Simulation summary

A sheet of BP was studied in HSE06, where its electron affinity χ equals 4.07 eV.

monoclinic MgZnSi2N4 (No. 7) was studied in HSE06@PBE, where its theoretical maximum gap around the Fermi energy equals 4.769 eV and its theoretical occupied-unoccupied gap equals 4.769 eV.